First-principles data

Calculations on monoclinic C$_8$H$_{17}$N$_5$O$_5$Zn in No. 5 with r2SCAN+rVV10 yield an average Bader volume of Zn of 10.3 Å³, an average Bader volume of C of 7.4 Å³, an average Bader volume of O of 17.2 Å³, an average Bader volume of N of 12.3 Å³ and an average Bader volume of H of 4.7 Å³.
With r2SCAN meta-GGA, we obtain for orthorhombic S$_2$Y$_4$Zn in No. 63 an average Bader volume of Y of 19.2 Å³, an average Bader volume of Zn of 38.0 Å³ and an average Bader volume of S of 27.2 Å³.